## theta-Al₂O₃, N_O–N_O pair, charge -1, spin 1/2, on the O site with 3 Al at a mean 1.79 Å and the O site with 3 Al at a mean 1.79 Å, about C2h symmetry, nucleus: O with 4 Al at 1.80 to 2.05 Å, 2.79 Å from the atom with the most spin, mean of 4 alike
PBEsol on HSE06 geometries results
remark: this charge is never the stable one
a_iso(¹⁷O): 2.76 MHz
anisotropic ¹⁷O hyperfine coupling constant b (A∥ = a + 2b): -0.13 MHz
eQV_zz/h at the ¹⁷O nucleus: 1.13 MHz
Voronoi spin population of the atom: -0.002 electrons

## gaseous TiCl3(hfac), name: trichloro(hexafluoroacetylacetonato)titanium
G0W0@ωB97X-D3(BJ)//ωB97X-D3(BJ) results
remark: not checked against measurements
negative of the energy of occupied level 1 relative to vacuum, counted from the highest, degenerate levels grouped: 10.8 eV
negative of the energy of occupied level 2 relative to vacuum, counted from the highest, degenerate levels grouped: 11.4 eV
negative of the energy of occupied level 3 relative to vacuum, counted from the highest, degenerate levels grouped: 11.8 eV
negative of the energy of occupied level 4 relative to vacuum, counted from the highest, degenerate levels grouped: 12.1 eV
negative of the energy of occupied level 5 relative to vacuum, counted from the highest, degenerate levels grouped: 12.3 eV
negative of the energy of occupied level 6 relative to vacuum, counted from the highest, degenerate levels grouped: 12.8 eV

## diffusion of the interstitial B in bulk tetragonal MoSi2
RPBE results
remark: the same calculation in r2SCAN missed its lab check
migration activation energy: 1.80 eV

## Al₃InP₄ (#215), Co_Al defect, chemically ordered alloy
DD-RSH-CAM results
remark: this method missed its lab check on levels
zero-phonon line energy E_ZPL for capture of an electron by the defect with charge 0: 2.20 eV
relaxation energy E_rel (electron capture, initial charge 0): 0.17 eV
mean phonon energy of the q → q − 1 electron-capture transition with q = 0: 35 meV
lower bound on the Huang–Rhys factor S for electron capture in charge state 0: 4.8
classical ΔE_b for nonradiative electron capture at charge 0: 6.06 eV
PL band maximum ħω_max for radiative capture of a CBM electron in charge state 0: 2.03 eV

## Langmuir–Hinshelwood step Ru(acac)3* + H* → Ru(acac)2* + Hacac* over Ru(101̄5), Hacac: acetylacetone (enol), acac: acetylacetonate
harmonic transition-state theory on optB88-vdW//rev-vdW-DF2 results
remark: the same calculation in rev-vdW-DF2 missed its lab check on barriers; the path may rise further; the barrier may be far too high, as the path may not begin at the reactant's lowest pose; only an estimate, as no saddle converged
base-10 logarithm of the per-site forward rate constant in s⁻¹ at 200 °C and unit coverages: 6.6
base-10 logarithm of the per-site forward rate constant in s⁻¹ at 300 °C and unit coverages: 7.6
base-10 logarithm of the per-site forward rate constant in s⁻¹ at 400 °C and unit coverages: 8.3
lg(k_rev/s⁻¹) at 300 °C, site-normalised, unit coverages: 0.5

## zinc-blende AlAs (F-43m), C on As's site next to a vacancy of As, charge +2, Cs symmetry, local vibrational mode: the 3rd highest of 8, mainly a stretch of Al-C
PBEsol at r²SCAN's lattice results
remark: the structure may be metastable in r2SCAN
vibrational wavenumber in the harmonic approximation using a cell with 64 sites and a single k point: 563 cm^-1

## AlCo (#221), (110)[001] shear loading, all other σ_ij = 0
r²SCAN results
remark: run without spin, though a magnetic state lies lower at the highest stress
strain energy at 21% shear strain: 214.0 meV atom⁻¹
strain energy at 24.5% shear strain: 275.3 meV atom⁻¹
strain energy at 28% shear strain: 338.8 meV atom⁻¹
strain energy at 31.5% shear strain: 402.3 meV atom⁻¹
strain energy at 35% shear strain: 464.9 meV atom⁻¹

## H abstraction from cod, Cu(hfac)(cod)* → Cu(cyclo[CCH₂CH₂CHCHCH₂CH₂CH])(hfac)* + H*, on CH₃-covered (3.8 nm⁻²) θ-CuAl₂(001) terminated by Al, 1.83 nm² cell, cod: 1,5-cyclooctadiene, hfac: hexafluoroacetylacetonate
RPBE//rev-vdW-DF2 results
remark: the surface itself rearranges; a bond is so stretched that an adsorbate may be little more than its pieces; an adsorbed state may be short-lived; it may split as it lands; the search may have missed a lower arrangement of the layer; the barrier may be too low, as DFT didn't follow the whole path
activation energy from the adsorbed reactant: 1.63 eV

## first transition state in the aqueous cleavage of the Si-O bond of Si(OH)3-OTi(OH)3 (a cluster model of a silicate of Ti) by acid hydrolysis with H3O⁺, 3 further explicit waters, etchant at 1 mol/L, associative path; at this point: Si-O forms and H transfer
B3LYP-D4/C-PCM results
length of the Si–O bond to the leaving group: 1.696 Å
absolute value of the imaginary frequency: 661 cm^-1
silicon–oxygen separation along the forming bond: 1.860 Å
forming bond–leaving group bond angle: 86 degrees

## cubic SrTiO₃ (Pm-3m) with Sb/(Sb+Ti) = 3.7% (6.2×10²⁰ cm⁻³), non-SOC calculation, ordered array of neutral impurities, host at its undoped r2SCAN lattice constants
r²SCAN results
remark: not checked against measurements; forms that distort the whole host were lower
dopant-induced VB edge shift (host-core reference): -0.047 eV
Bloch spectral weight of the VB edge: 100 %
atom-projected weight of Sb at the valence band edge E_V: 0.0 %
E_C(doped) − E_C(undoped) with the host cores aligned: 0.062 eV
retained spectral weight at the conduction band minimum (CBM): 92 %
atom-projected weight of Sb at the conduction band edge E_C: 0.1 %

## wurtzite AlN, Si_Al–Ge_Al pair, charge 0, atom: N with 3 Al at 1.87 to 1.88 Å and 1 Ge at 2.02 Å, 2.0 Å from the defect
r²SCAN ΔSCF results
remark: such values missed their lab check
binding-energy shift of the N 1s photoemission peak from its position in the defect-free material: -0.15 eV
N 1s BE shift due to initial-state effects, relative to the perfect lattice: 0.23 eV
screening contribution to the N 1s binding-energy shift with respect to the pristine crystal: -0.38 eV

## rutile GeO2 (P42/mnm) with H on 2.08% of the O sites (1.5×10²¹ cm⁻³), periodic array of neutral dopants, at the undoped r2SCAN lattice, no spin-orbit coupling
HSE06 on r²SCAN geometries results
remark: this method missed its lab check
calculated E_g(charged) − E_g(neutral) for the undoped host with as many extra electrons in jellium: -0.132 eV
increase in the absorption threshold energy on adding the same number of electrons to the undoped host in jellium: 1.462 eV
optical effective mass of the undoped host with the same number of electrons added in a jellium background: 0.455 m0
Drude plasma frequency of the pristine host with the same electron concentration and a uniform compensating background: 2.13 eV